At the r²SCAN level, YZr4N4 in I4/m shows a transport spin polarisation P_t (negative for minority spin) of 0.00 %, a min. plasma freq. over all directions of 3.63 eV, a plasma frequency maximized over polarization directions of 4.84 eV, a ρλ of 16.9 10⁻¹⁶ Ω m², a (ρλ)_min (best transport axis) of 13.9 10⁻¹⁶ Ω m² and a ρ × λ (worst-case axis) of 19.0 10⁻¹⁶ Ω m².